Computed values

[DFT-LDA] Pt₄SnSi₃S₄ in #1 (remark: doubtful: it includes the strain energy of another functional's geometry): enthalpy of mixing ΔH_mix from the Pca21 end members PtSiS and PtSnS = 35.24 meV per atom
[OFR2] Pt4Sn3SiS4 in P1: enthalpy of mixing ΔH_mix from the Pca21 end members PtSiS and PtSnS = 30.23 meV per atom